α-calcium difluoride, silicon substituting for calcium (Si_Ca) / r2SCAN meta-GGA (remark: this charge state isn't settled) / Si site-projected magnetic moment inside the PAW augmentation sphere, defect charge -1 0.26 μB / Si site-projected magnetic moment inside the PAW augmentation sphere, defect charge -3 0.25 μB